Q: What does DFT-r2SCAN give for PaSn4 (No. 87)?
A: The shear modulus is 30 GPa and the elastic modulus (E) is 78 GPa.

Q: What does DFT-HSE06 give for Ag2ZnSnO4 (No. 10)?
A: The computed electronic band gap is 1.58 eV.